Simulation summary

crystal  space group  system  theory  remark  result
TiIr2Al  Fm-3m  -  r²SCAN  doubtful: the cell is unstable against strain in DFT  elastic stiffness constant C11 20.94 GPa; elastic stiffness constant C12 353.8 GPa; elastic stiffness constant C44 114.9 GPa
TiCo2Al2  R3m  -  PET-OMat-S (machine-learned potential)  -  elastic stiffness constant C11 188.2 GPa; elastic stiffness constant C12 68.34 GPa; elastic stiffness constant C13 92.01 GPa; elastic stiffness constant C33 250.0 GPa; elastic stiffness constant C44 31.10 GPa
CaZnSSe  R3m  -  PET-MAD-S 1.6 (machine-learned potential)  doubtful: the cell is unstable against strain in DFT  elastic stiffness constant C11 60.50 GPa; elastic stiffness constant C12 37.60 GPa; elastic stiffness constant C13 34.71 GPa; elastic stiffness constant C33 88.95 GPa; elastic stiffness constant C44 -19.52 GPa
RbIn2TiCl6  R3  -  PET-OMat-S (machine-learned potential)  -  elastic stiffness constant C11 19.26 GPa; elastic stiffness constant C12 18.16 GPa; elastic stiffness constant C13 10.50 GPa; elastic stiffness constant C33 10.80 GPa; elastic stiffness constant C44 3.50 GPa
PbZn4Se2Te3  I-4m2  -  PET-OMat-S (machine-learned potential)  -  elastic stiffness constant C11 67.24 GPa; elastic stiffness constant C12 17.93 GPa; elastic stiffness constant C13 33.92 GPa; elastic stiffness constant C33 64.53 GPa; elastic stiffness constant C44 -188.7 GPa
CrMn2Ir  Fm-3m  -  r²SCAN  doubtful: the cell is unstable against strain in DFT  elastic stiffness constant C11 150.1 GPa; elastic stiffness constant C12 174.6 GPa; elastic stiffness constant C44 110.8 GPa
Sr2NiPtO6  P-3m1  -  CHGNet 0.3.0+D3(BJ) (machine-learned potential)  doubtful: the cell is unstable against strain in DFT  elastic stiffness constant C11 124.2 GPa; elastic stiffness constant C12 57.12 GPa; elastic stiffness constant C13 24.42 GPa; elastic stiffness constant C33 176.1 GPa; elastic stiffness constant C44 -14.04 GPa
ScN (scandium(III) nitride)  P42/mnm  on the lattice of GaN  MACE-MPA-0 (machine-learned potential)  -  elastic stiffness constant C11 211.4 GPa; elastic stiffness constant C12 414.1 GPa; elastic stiffness constant C13 354.7 GPa; elastic stiffness constant C33 415.4 GPa; elastic stiffness constant C44 1.07 GPa
Ta2Ni3  P4/nmm  -  EAM (force field)  doubtful: it relaxed to a cell whose proportions differ from the given one's by over 8%  elastic stiffness constant C11 122.5 GPa; elastic stiffness constant C12 149.6 GPa; elastic stiffness constant C13 115.7 GPa; elastic stiffness constant C33 163.3 GPa; elastic stiffness constant C44 64.37 GPa
TiAgPtAl  I-4m2  -  SevenNet-0 (machine-learned potential)  -  elastic stiffness constant C11 182.3 GPa; elastic stiffness constant C12 142.1 GPa; elastic stiffness constant C13 157.6 GPa; elastic stiffness constant C33 160.4 GPa; elastic stiffness constant C44 10.81 GPa
Ga3Al5N7As  P3m1  -  PET-MAD-S 1.6 (machine-learned potential)  -  elastic stiffness constant C11 289.7 GPa; elastic stiffness constant C12 99.79 GPa; elastic stiffness constant C13 40.52 GPa; elastic stiffness constant C33 131.5 GPa; elastic stiffness constant C44 -104.9 GPa
LaNbS4  I41/a  -  GGA-PBEsol  doubtful: the cell is unstable against strain in DFT  elastic stiffness constant C11 91.54 GPa; elastic stiffness constant C12 55.38 GPa; elastic stiffness constant C13 45.85 GPa; elastic stiffness constant C33 77.60 GPa; elastic stiffness constant C44 10.69 GPa
MoAl2  I4/mmm  -  r²SCAN  doubtful: the cell is unstable against strain in DFT  elastic stiffness constant C11 108.6 GPa; elastic stiffness constant C12 229.2 GPa; elastic stiffness constant C13 114.0 GPa; elastic stiffness constant C33 230.1 GPa; elastic stiffness constant C44 87.51 GPa
Y3N2  R-3m  -  GGA-PBEsol  doubtful: the cell is unstable against strain in DFT  elastic stiffness constant C11 210.3 GPa; elastic stiffness constant C12 66.58 GPa; elastic stiffness constant C13 35.23 GPa; elastic stiffness constant C33 180.2 GPa; elastic stiffness constant C44 -20.32 GPa
LaHg2Al  Fm-3m  -  LDA  -  elastic stiffness constant C11 85.19 GPa; elastic stiffness constant C12 69.50 GPa; elastic stiffness constant C44 -0.69 GPa
V5W2Cr  I4/mmm  -  SevenNet-0 (machine-learned potential)  -  elastic stiffness constant C11 270.0 GPa; elastic stiffness constant C12 253.8 GPa; elastic stiffness constant C13 200.9 GPa; elastic stiffness constant C33 305.9 GPa; elastic stiffness constant C44 -16.44 GPa